Computed values

According to rVV10, monoclinic ZrMoSe2Te2 [#10] has a DOS near EF (about ±0.2 eV) of 0.640 states/eV per atom, a near-EF spin polarization of -5.78 %, a G_VRH of 23.25 GPa, a Young's modulus (Voigt–Reuss–Hill average) of 57.42 GPa, a maximum local spin moment of 0.347 Bohr magnetons and a νH of 0.235.

At the HSE06+D3(BJ) level, triclinic C16H4F6P2Te2 [#2] shows a volume of 13.3 Å³ per atom.